{"formula": "hydroxylated monoclinic HfO2(001), with 7.6 bridging OH per nm²", "case": "Cl atom (bonded to Hf, and to Hf of the surface; accepting an H bond from O) of intact adsorbed HfCl4, coverage 0.95 per nm²", "xc": "r2SCAN+rVV10", "remark": "partly dissociated, with a bond stretched by over 18%", "r(Cl-Hf) [angstrom]": 2.50, "d(Cl–Hf_surf) [angstrom]": 2.66, "H···A contact length of the accepted hydrogen bond (D = O) [angstrom]": 2.45, "height above the topmost non-hydrogen atom of the adsorbate-free surface [angstrom]": 1.3}
{"formula": "beta-gallium sesquioxide", "sg": "C2/m, No. 12", "case": "Fe at the Ga position paired with Li at the Ga position, charge +1, spin 3, on the Ga site with 4 O at a mean 1.84 Å and the Ga site with 6 O at a mean 2.00 Å, about C1 symmetry, nucleus: Ga with 4 O at 1.82 to 1.90 Å, 5.42 Å from the atom with the most spin", "xc": "DD-PBE0 on HSE06 geometries", "Voronoi spin population of the atom [electrons]": -0.006}
{"formula": "SiHCl3 adsorbed on Ni/Si-terminated NiSi(111) precovered with 7.8 Ni per nm²", "case": "1.16 nm² cell", "xc": "RPBE//rev-vdW-DF2", "remark": "the same calculation in rev-vdW-DF2 missed its lab check on clean surfaces; an adsorbed state may be short-lived; it may split as it lands; it binds differently on the clean surface", "ΔΔE_ads vs. clean surface (positive = weaker binding) [eV]": -0.81}
{"formula": "the gas-phase reaction W(CO)5(CNMe) → W(CO)5 + CNMe", "case": "CNMe: methyl isocyanide", "xc": "a collision-limit estimate on r2SCAN-D4//PBE0-D3(BJ)", "remark": "not checked against measurements", "log10 of an upper bound on the high-pressure rate constant in s⁻¹ at 200 °C": -6.0, "log10 of an upper bound on the high-pressure rate constant in s⁻¹ at 300 °C": -1.8, "log10 of an upper bound on the high-pressure rate constant in s⁻¹ at 400 °C": 1.1}
{"formula": "wurtzite-phase ZnO in which sulfur occupies 2.08% of the anion positions", "case": "zero stress, Zn48O47S supercell, lowest-energy unconstrained polarization switching path found for 48 formula units", "xc": "r2SCAN+rVV10", "remark": "not checked against measurements", "energy barrier to polarisation reversal, ΔEb [meV per formula unit]": 63.7}
{"formula": "atomic F on the Cu(110) surface", "case": "1.8 F atoms/nm², most stable site", "xc": "RPBE on rescaled rev-vdW-DF2 geometries", "remark": "the same calculation in rev-vdW-DF2 missed its lab check on pure metals; has an imaginary mode, so a lower structure may lie near", "ΔE_ads(F) referenced to HF(g) − ½ H2(g), exothermic negative [eV]": -0.34}
{"formula": "quartz-type germanium(IV) oxide", "case": "F at the O position paired with Y at the Ge position, charge state +1, total spin 1/2, approximate point group C1", "xc": "PBEsol on HSE06 geometries", "integrated spin density summed over all F sites [electrons]": 0.00, "integrated spin density summed over all Ge sites [electrons]": -0.01, "integrated spin density summed over all O sites [electrons]": 1.02, "integrated spin density summed over all Y sites [electrons]": -0.01}
{"formula": "zircon-type ZrSiO4", "case": "N interstitial, lowest-energy structure on the migration pathway", "xc": "DFT-PBEsol", "remark": "a rival form or path lies close; not checked against measurements", "lowest principal value of the elastic dipole tensor for q = -3, EF = E_VBM (positive = expansive) [eV]": 4.1, "P2 (principal elastic dipole components ordered P1 ≤ P2 ≤ P3, positive = expansive), q = -3, EF = E_VBM [eV]": 6.0, "largest eigenvalue of the defect force-dipole tensor at charge -3, with the Fermi level at the valence band edge (positive when the defect expands the lattice) [eV]": 17.1}